Simulation summary

When the reaction CH3CH2CHCH2* → CH3CHCHCH2* + H* on Ru(10-11) is calculated with rev-vdW-DF2 (remark: not checked against measurements), the reaction energy with each species adsorbed separately is -0.59 eV.
We ran rev-vdW-DF2 on the elementary step AlH(CH<sub>3</sub>)<sub>2</sub>* + TiF<sub>4</sub>* → AlH(CH<sub>3</sub>)<sub>2</sub>F* + TiF<sub>3</sub>* on the Al-terminated (110) surface of γ-TiAl (remark: this method puts whole depositions too far uphill) and found that its reaction energy with each species adsorbed separately is 0.59 eV.
We ran HSE06 on r2SCAN+rVV10 geometries on HfO<sub>2</sub> (polar orthorhombic Pca2₁) doped with Ca on 3.12% of the cation sublattice and charge-balanced by vacancies on 1.56% of O sites (film orientation (111), biaxial strain -1%, one Hf<sub>31</sub>CaO<sub>63</sub> SQS, switching path: uniform, via Pbcm, oxygen through the cation planes) (remark: not checked against measurements) and found that its transition-state energy for polarization switching, relative to the initial polar state is 186.2 meV per formula unit.
We ran PBEsol on HSE06 geometries on an indium vacancy (V<sub>In</sub>) in IGZO (space group P2/m, no. 10) (Ga and Zn ordered in rows, charge -1, spin 1, on the In site with 6 O at a mean 2.19 Å, about C2h symmetry, nucleus: Ga with 5 O at 1.87 to 2.17 Å, 3.7 Å from the atom with the most spin, mean of 4 alike) (remark: this charge is never the stable one; the isotropic part lacks core polarization) and found that its A<sub>iso</sub>(⁶⁹Ga) is -4.59 MHz and its b(⁶⁹Ga) (axial hf term, A∥ = a + 2b) is 0.13 MHz.
We ran r2SCAN on NiAl (space group Pm-3m) (in biaxial tension in (111), equal strains in the plane, free along its normal) and found that its mean in-plane true stress σ<sub>∥</sub> (biaxial ε = 0.8%) is 3.10 GPa, its mean in-plane true stress σ<sub>∥</sub> (biaxial ε = 2%) is 7.41 GPa, its mean in-plane true stress σ<sub>∥</sub> (biaxial ε = 4%) is 13.6 GPa, its mean in-plane true stress σ<sub>∥</sub> (biaxial ε = 6%) is 18.6 GPa and its mean in-plane true stress σ<sub>∥</sub> (biaxial ε = 8%) is 22.7 GPa.
When the gas-phase dissociation WOCl4(SMe2)⁺ (in loosely held pieces) → WOCl4 + Me2S⁺ is calculated with ωB97M-V//ωB97X-D3(BJ) (remark: not checked against measurements; DFT may falsely share the charge between the ion's pieces), the dissociation energy D_0 is 0.48 eV.
When an O atom (bonded to 4 In at 2.13 to 2.40 Å) in amorphous In-Ga-Zn oxide (In:Ga:Zn = 2:1:1) (defect-free, quenched sample 7) is calculated with r2SCAN (remark: such values missed their lab check; a learned potential made the glass), the ¹⁷O quadrupolar coupling constant C_Q is 1.16 MHz and the η<sub>Q</sub> is 0.60.
We ran r2SCAN+rVV10 on a surface Al atom (bonded to 6 Ru and 4 Al, and to Cl and Si of the adsorbate; level with the adsorbate-free surface's top heavy atom) beside reacted SiCl2 (split into ClSi (on Al and Ru) and Cl (on Al and Ru)) on bare RuAl(110) surface (θ = 1.00 nm⁻²) (remark: other products may be lower) and found that its shortest Al–Ru bond is 2.54 angstrom, its maximum bond distance r<sub>max</sub>(Al–Ru) is 2.67 angstrom, its smallest bond length d(Al–Al) is 2.90 angstrom, its upper end of the Al–Al bond-length range is 3.01 angstrom, its Al(surface)-Cl(adsorbate) bond distance is 2.43 angstrom and its Al(surface)-Si(adsorbate) bond distance is 2.69 angstrom.
When F on O's site in amorphous In-Ga-Zn oxide (In:Ga:Zn = 4:1:1) (at an O site originally bonded to In at 2.08 Å, In at 2.12 Å, In at 2.13 Å, Fermi level at the conduction band minimum, against ½F2 and ½O2) is calculated with r2SCAN (remark: a learned potential made the glass; not checked against measurements; one site in one model; the ion has left its site, so it's more like an interstitial near a neutral vacancy; in a larger cell the conduction band may take its electrons; includes a lasting rearrangement of the glass), the energy of formation for charge state -1 is 0.07 eV.
We ran ωB97M-V//ωB97X-D3(BJ) on the gas-phase dissociative ionization e⁻ + SiH3(iPr-amd) → SiH2(iPr-amd)⁺ + H + 2 e⁻ (iPr-amd: N,N'-diisopropylacetamidinato) (remark: not checked against measurements) and found that its thermodynamic threshold energy at 0 K is 7.89 eV.
We ran r2SCAN+rVV10 on perovskite-type GdScO<sub>3</sub> ((001)-oriented film under 0% biaxial strain, Pnma phase, pseudocubic axes with a ≤ b) (remark: this method missed its lab check; functionals give different space groups; r2SCAN+rVV10 missed a lab check of how strain shifts anatase's soft mode) and found that its a-axis soft-mode frequency is 172 cm⁻¹, its soft-mode wavenumber along b is 130 cm⁻¹, its frequency of the soft mode polarized along c is 172 cm⁻¹, its Δε<sub>soft</sub>/ε<sub>ion</sub> along a is 0.28, its b-axis soft-mode contribution normalized to the b-axis ionic dielectric constant is 0.62 and its soft-mode fraction of the ionic dielectric constant along c is 0.27.
When the reaction Si3H8(g) → Si2H5* + SiH3* (dissociative adsorption) at the two atoms of one dimer (bare Si and bare Si) on otherwise Cl-covered Si(001)-2×1 (2.36 nm² cell) is calculated with HSE06-D3(BJ)//r2SCAN+rVV10 (remark: not checked against measurements), the adsorption energy prior to reaction (negative values indicate binding) is -0.95 eV and the product energy relative to the isolated reactants is -2.98 eV.
When the reaction H* + H* → H2(g) (recombinative desorption) at the two atoms of one dimer (Ge-H and Si-H) on Ge(001)-(2×1):H (2.56 nm² simulation cell) is calculated with transition-state theory on RPBE//r2SCAN+rVV10 (remark: r2SCAN+rVV10 missed its lab check on barriers; a higher saddle may lie on the way; other bonds change too; the surface rearranged as it relaxed), the log10 of the rate constant in s⁻¹ at 300 °C is -3.4, the log10 of the rate constant in s⁻¹ at 400 °C is -0.9 and the log10 of the rate constant in s⁻¹ at 500 °C is 1.0.
When the gas-phase ion-pair formation e⁻ + Bi(NMe2) → Bi⁺ + NMe2⁻ + e⁻ is calculated with B2GP-PLYP-D3(BJ)//ωB97X-D3(BJ) (remark: not checked against measurements; a ground state's spin is unsure; an atom's spin-orbit lowering may be too small), the thermodynamic threshold energy at 0 K is 8.38 eV.
We ran DD-PBE0 on HSE06 geometries on an iron interstitial (Fe<sub>i</sub>) in 4H-silicon carbide (space group P6<sub>3</sub>mc, no. 186) (4H polytype, charge -1, spin 1/2, about C1 symmetry, nucleus: Si with 4 C at 1.87 to 1.95 Å and 1 Fe at 2.25 Å, 2.25 Å from the atom with the most spin) (remark: the isotropic part lacks core polarization) and found that its Fermi-contact hyperfine coupling a for silicon-29 is 9.60 MHz and its anisotropic part b of the silicon-29 hyperfine interaction (where A∥ = a + 2b) is -0.99 MHz.
When an ordered monolayer of the silanetriol C10H7F17O3Si (O-H* + R-Si(OH)3 → O-Si(OH)2R* + H2O, R = 1H,1H,2H,2H-perfluorodecyl) on (0001) plane of low quartz (α-SiO<sub>2</sub>) with a silanol number of 9.7 OH/nm² (all geminal) is calculated with optB88-vdW on rev-vdW-DF2 geometries (remark: not checked against measurements; the silanes aren't cross-linked; a small difference, which magnifies errors), the reaction energy per additional molecule as coverage goes from 2.44 to 3.25 nm⁻² (negative if favourable) is -0.8 eV.
We ran r2SCAN+rVV10 on H at the coincidence interface of Ir(111) with two sheets of graphene (one solute atom per 0.83 nm², matched at 13:16 surface cells, rotated by 13.9°, graphene strained by -0.5% and -0.5%) (remark: the same calculation in r2SCAN missed its lab check; an idealized interface, with no sites tried inside the graphene) and found that its Rice-Wang strengthening energy per solute atom (positive = strengthening, negative = embrittling), solute remaining on the Ir surface is -0.18 eV and its solute-induced change in work of separation, with the solute on the Ir side after fracture is -0.03 J/m².
We ran r2SCAN on a native calcium interstitial (Ca<sub>i</sub>) in calcium disilicide (space group R-3m, no. 166) and found that its relaxation volume in a 192-site supercell is 21.3 Å^3, its shortest defect–Si distance is 2.63 angstrom and its QTAIM charge of the Ca defect atom is 1.10 e.
We ran PBE0-D3(BJ)//ωB97X-D3(BJ) on the gas-phase reaction SiCl(CH3)3 + Si(OOH)(OSiH3)3 → Si(CH3)3(OOSi(OSiH3)3) + HCl (second reactant: a molecular model of a hydroperoxide; surface modeled: silica) (remark: not checked against measurements) and found that its ΔH<sub>rxn</sub> at 298 K is 0.5 kJ/mol.
When the gas-phase dissociative ionization e⁻ + MoBr2(CO)2 → MoBr2(CO) + CO⁺ + 2 e⁻ is calculated with PBE0-D3(BJ)//ωB97X-D3(BJ) (remark: not checked against measurements), the thermodynamic threshold energy at 0 K is 15.91 eV.
When the gas-phase reaction HfBr4 → HfBr3 + Br is calculated with a collision-limit estimate on ωB97M(2)//PBE0-D3(BJ) (remark: not checked against measurements), the log10 of an upper bound on the high-pressure rate constant in s⁻¹ at 200 °C is -30.8, the log10 of an upper bound on the high-pressure rate constant in s⁻¹ at 300 °C is -22.3 and the log10 of an upper bound on the high-pressure rate constant in s⁻¹ at 400 °C is -16.4.
We ran HSE06 on r2SCAN geometries on an O atom (bonded to 1 In and 3 Zn at 1.92 to 2.33 Å) in amorphous In-Zn mixed oxide with a molar In-to-Zn ratio of 1:3 (defect-free quenched configuration #3) (remark: such values missed their lab check; a learned potential made the glass) and found that its ¹⁷O quadrupolar coupling constant C_Q is 1.93 MHz.
We ran rev-vdW-DF2 on oxygen substituting for a single rhodium atom 3.3 Å beneath the silicon-terminated (011) surface of RhSi in the MnP structure (indexed with b < a < c, O off-site after relaxation) and found that its vertical offset of O above the highest atoms of the clean substrate is -3.76 angstrom, its displacement Δr of O from its nominal lattice site is 1.11 angstrom, its O–Si NN distance is 1.76 angstrom, its q<sub>Bader</sub>(O) is -1.69 e and its maximum host-atom displacement is 0.17 angstrom.
We ran PBE0-D3(BJ)/SMD//B3LYP-D4 on the aqueous reaction of HF with Si(NH<sub>2</sub>)F<sub>2</sub>–N(SiH<sub>3</sub>)<sub>2</sub> (a molecular model of silicon nitride) to cleave the Si–N linkage (3 additional explicit H₂O, etchant at 1 mol L⁻¹, associative reaction path) (remark: this method missed its lab check) and found that its Gibbs free energy of the third intermediate (adduct) relative to the separated reactants at 25 °C is -49.5 kJ/mol, its TS4 Gibbs energy ΔG referenced to the separate reactants at 25 °C (Si–N bond rupture) is -33.3 kJ/mol and its G<sub>rel</sub> of the product complex (25 °C, reference: infinitely separated reactants) is -67.9 kJ/mol.